| formula | case | theory | remark | result |
|---|---|---|---|---|
| the aqueous equilibrium [VO2Cl(H2O)3] + Cl⁻ + H⁺ ⇌ [VOCl2(OH)(H2O)2] + H2O | - | LC-ωPBE-D3(BJ)/SMD//B3LYP-D4 with no outer waters and a literature proton hydration energy | not checked against measurements, and ωB97M-V/SMD's mean absolute error on binding constants is 8.1 log units | log K at 25 °C 5.2 |
| aqueous-phase conversion of [MoOCl2(H2O)3] to [MoCl3(OH)(H2O)2] with uptake of Cl⁻ and H⁺ and release of H2O | - | PBE0-D3(BJ)/SMD//B3LYP-D4 with 12 explicit outer waters | not checked against measurements, and ωB97M-V/SMD's mean absolute error on binding constants is 1.8 log units | log K at 25 °C 0.3 |
| reaction of [GeF3(OH)(H2O)2] with HF in water to give [GeF4(H2O)2] and H2O | - | LC-ωPBE-D3(BJ)/SMD//B3LYP-D4 with no outer waters | not checked against measurements, and ωB97M-V/SMD's mean absolute error on binding constants is 8.1 log units | log K at 25 °C 6.5 |
| aqueous equilibrium [MoO2F2(OH)]⁻ + HF ⇌ [MoO2F3(H2O)]⁻ | - | PBE0-D3(BJ)/SMD//B3LYP-D4 with no outer waters | not checked against measurements, and ωB97M-V/SMD's mean absolute error on binding constants is 8.1 log units | log K at 25 °C 4.6 |
| the aqueous equilibrium [TaO(OH)3(H2O)2] + C3H6O3 ⇌ [Ta(C3H4O3)(OH)3(H2O)] + 2 H2O | ligand, in any protonation state: L-lactate | ωB97M-V/SMD//B3LYP-D4 with no outer waters | not checked against measurements, and ωB97M-V/SMD's mean absolute error on binding constants is 8.1 log units | log K at 25 °C 10.0; standard reaction free energy ΔG° at 25 °C -57.0 kJ mol⁻¹ |
| formation of [SbF3(OH)3]⁻ and H2O from [SbF2(OH)4]⁻ and HF in aqueous media | - | ωB97M-V/C-PCM//B3LYP-D4 with no outer waters | not checked against measurements, and ωB97M-V/SMD's mean absolute error on binding constants is 8.1 log units | log K at 25 °C 6.7 |
| [HfF3(OH)3]²⁻ + HF ⇌ [HfF4(OH)2]²⁻ + H2O in water | - | r2SCAN-D4/SMD//B3LYP-D4 with 12 explicit outer waters | not checked against measurements, and ωB97M-V/SMD's mean absolute error on binding constants is 1.8 log units | log K at 25 °C 8.7 |
| aqueous equilibrium [TeO(OH)5]⁻ + C2H2O4 ⇌ [TeO(C2O4)(OH)3]⁻ + 2 H2O | ligand, in any protonation state: oxalate | ωB97M-V/SMD//B3LYP-D4 with no outer waters | not checked against measurements, and ωB97M-V/SMD's mean absolute error on binding constants is 8.1 log units | log K at 25 °C 6.1; standard reaction free energy ΔG° at 25 °C -34.8 kJ mol⁻¹ |
| aqueous equilibrium [AsO2(OH)2]⁻ + C2H2O4 ⇌ [As(C2O4)(OH)4]⁻ | ligand, in any protonation state: oxalate | LC-ωPBE-D3(BJ)/SMD//B3LYP-D4 with no outer waters | not checked against measurements, and ωB97M-V/SMD's mean absolute error on binding constants is 8.1 log units | log K at 25 °C 5.1 |
| Ti(OH)4(H2O)2 + HNO2 = Ti(NO2)(OH)3(H2O) + 2 H2O (aqueous) | ligand, in any protonation state: nitrite | ωB97M-V/SMD//B3LYP-D4 with 12 explicit outer waters plus a DLPNO-CCSD(T) correction found without them | not checked against measurements, and ωB97M-V/SMD's mean absolute error on binding constants is 1.8 log units | log K at 25 °C 6.1 |
| the aqueous equilibrium [VOF2(OH)(H2O)2] + HF ⇌ [VOF3(H2O)2] + H2O | - | LC-ωPBE-D3(BJ)/SMD//B3LYP-D4 with no outer waters | not checked against measurements, and ωB97M-V/SMD's mean absolute error on binding constants is 8.1 log units | log K at 25 °C 4.8 |
| formation of [NbO(H3SiO4)(OH)3(H2O)]⁻ and H2O from [NbO(OH)4(H2O)]⁻ and H4SiO4 in aqueous media | ligand, in any protonation state: silicate | PBE0-D3(BJ)/SMD//B3LYP-D4 with no outer waters | not checked against measurements, and ωB97M-V/SMD's mean absolute error on binding constants is 8.1 log units | log K at 25 °C 4.6 |